First-principles data

Crystal & Case & Functional & Remark & Result \\
\hline
bare α-quartz SiO2(0001), closed by siloxane bridges & etch step (*O)4Si + HF(g) + NH3(g) → (*O)3SiF + *OH + NH3(g) (HF breaking the Si-O back bond, with NH3 as the proton's relay), 1.44 nm² slab model & r2SCAN+rVV10 & this method missed its lab check on barriers; the products lie above the transition state; the saddle covers only part of the step & E(TS) − E(adsorbed reactants) 0.11 eV; transition-state energy minus the sum of the isolated reactant energies -0.87 eV \\
hydroxylated monoclinic ZrO2(-111), with 4.5 bridging OH per nm², carrying the product of O-H* + Ru(EtCp)2 → O-Ru(EtCp)* + EtCpH & reaction Ru(EtCp)* + H2 → RuH* + EtCpH, slab cell with a surface area of 1.33 nm² & rev-vdW-DF2//r2SCAN+rVV10 & not checked against measurements; a lower path may exist; the precursor's own reaction is doubtful & E$_{TS}$ − E$_{IS}$, with the adsorbed state as initial state (IS) 1.17 eV; transition-state level, with the zero of energy at the separated reactants 1.04 eV \\
clean m-HfO$_2$(001) & etch step (*F)3(*O)2(*OH)HfF → the surface without it + HfF4(g) (HfF4 leaving; once the site has reacted with 4 HF), A = 1.06 nm² per surface cell & rev-vdW-DF2//r2SCAN+rVV10 & not checked against measurements; it's only for a move to another site; the saddle may be that of another motion; the surface is metastable, as it has a lower form & forward activation energy 1.39 eV; E$_{TS}$ − E$_{products}$(ads) 0.74 eV; overall barrier including desorption (largest rise from any state to a later one) 2.92 eV \\
Cl-covered Si(110) & reaction SiH4(g) + Cl* → H* + SiH3Cl(g) (exchange with a surface group; the two bonds swap partners) at a surface Si atom, 1.25 nm² cell & ωB97M-V//r2SCAN+rVV10 with a CCSD(T) cluster correction & not checked against measurements; includes the strain of a crowded layer & surface reaction barrier from the adsorbed reactant, E$_{act}$ 2.44 eV; ΔE‡ measured from the infinitely separated reactants 2.25 eV; barrier for the back reaction of the adsorbed products 2.98 eV; overall energy barrier including desorption (largest rise from any state to a later one) 2.44 eV \\
non-crystalline Al$_2$O$_3$ with 7.2 surface OH groups per square nanometer & reaction O-H* + Mo(NtBu)2(NMe2)2 → O-Mo(NtBu)2(NMe2)* + HNMe2 (Mo(NtBu)2(NMe2)2 = bis(tert-butylimido)bis(dimethylamido)molybdenum) at a full inhibitor layer of bis(dimethylamino)dimethylsilane (bound by SiMe2(NMe2)2 + H* → SiC4H12N* + C2H7N; 1.8 per nm²), slab cell with a surface area of 1.11 nm² & HSE06-D3(BJ)//r2SCAN+rVV10 & not checked against measurements; an unconfirmed saddle; crowded by its periodic images; one patch of a glass that a learned potential made; the slab has a lower form & E$_{TS}$ − E$_{IS}$, with the adsorbed state as initial state (IS) 1.30 eV \\
bare β-Si3N4(0001) & reaction ZnEt2 → ZnEt* + Et* (dissociative adsorption), lateral cell size 1.50 nm² & r2SCAN+rVV10 & this method missed its lab check on barriers; no saddle was found & activation barrier (from the start of the path) 0.00 eV \\
clean Si0.5Ge0.5(001)-2×1, strained to the lattice of Si (−2.0%) & reaction BH3(g) → BH2* + H* (dissociative adsorption) at the two atoms of one dimer (bare Si and bare Si), 2.36 nm² cell & r2SCAN+rVV10 & this method missed its lab check on barriers; one random arrangement of the alloy & surface reaction barrier from the adsorbed reactant, E$_{act}$ 0.09 eV; ΔE‡ measured from the infinitely separated reactants -2.04 eV; E$_a$,rev 0.03 eV \\
4H-SiC(0001), otherwise H-terminated & reaction CH3* → CH2* + H* (decomposition of an adsorbed fragment; the group's H moves to a surface Si atom that is two bonds from its site) at two neighbouring top atoms (Si-CH3 and bare Si), lateral cell area of 0.98 nm² & RPBE//r2SCAN+rVV10 & r2SCAN+rVV10 missed its lab check on barriers & activation energy barrier (E$_a$) 1.36 eV; E$_a$,rev 0.70 eV \\
clean (0001) surface of ruthenium & reaction thiophene → C4H3S* + H* (by C-H scission), slab cell with a surface area of 1.01 nm² & rev-vdW-DF2//r2SCAN+rVV10 & r2SCAN+rVV10 missed its lab check on barriers & E$_{TS}$ − E$_{IS}$, with the adsorbed state as initial state (IS) 0.81 eV; transition-state level, with the zero of energy at the separated reactants -1.82 eV \\
clean β-Ga$_2$O$_3$(010) & ligand transfer O* + MoF6 → O-MoF5* + F*, which hands F to a top Ga atom (originally bonded to 3 O), A = 1.37 nm² per surface cell & r2SCAN+rVV10 & not checked against measurements; a surface atom is also pulled from its site; the surface is metastable, as it has a lower form & forward activation barrier starting from the adsorbed reactant 0.63 eV \\
clean ZnO(10$\bar{1}$0) (wurtzite) & reaction Hf(NEtMe)4 → Hf(NEtMe)3* + NEtMe* (dissociative adsorption), lateral cell area of 1.34 nm² & RPBE//r2SCAN+rVV10 & r2SCAN+rVV10 missed its lab check on barriers; a higher saddle may lie on the way; a lower path may exist; crowded by its periodic images; other bonds change too; the saddle covers only a later part of the step & surface reaction barrier from the adsorbed reactant, E$_{act}$ 1.18 eV; ΔE‡ measured from the infinitely separated reactants 0.79 eV; backward barrier from an intermediate 0.45 eV \\
pristine C54-TiSi$_2$(001) & reaction Hacac → acac* + H* (by O-H scission; Hacac = acetylacetone (enol)), slab cell with a surface area of 1.57 nm² & optB88-vdW//r2SCAN+rVV10 & r2SCAN+rVV10 missed its lab check on barriers; its electronic state is in doubt; other bonds change too; the slab has a lower form & E$_{TS}$ − E$_{IS}$, with the adsorbed state as initial state (IS) 0.92 eV; transition-state level, with the zero of energy at the separated reactants -1.46 eV \\
fluorinated bixbyite In$_2$O$_3$(111) with 3.4 F/nm² & ligand transfer F* + AlCl(CH3)2 → CH3* + AlFCl(CH3), which hands CH3 to a top In atom (originally bonded to 3 O and 3 F), A = 1.78 nm² per surface cell & ωB97M-V//r2SCAN+rVV10 & r2SCAN+rVV10 missed its lab check on barriers; a higher saddle may lie on the way; the barrier may be largely the molecule's release from another site & forward activation barrier starting from the adsorbed reactant 1.74 eV; relative energy of the transition state, with the separated reactants as zero -0.60 eV; E$_{TS}$ − E$_{products}$(ads) 2.39 eV; overall barrier including desorption (largest rise from any state to a later one) 3.02 eV \\
W(110) + 3.5 I nm⁻² (terrace) & etch step *WI3 + *I → WI4(g) (the W is an adatom, and takes I from the terrace), A = 1.13 nm² per surface cell & r2SCAN+rVV10 & not checked against measurements; other bonds change too & forward activation energy 0.37 eV; E$_{TS}$ − E$_{products}$(ads) 0.03 eV \\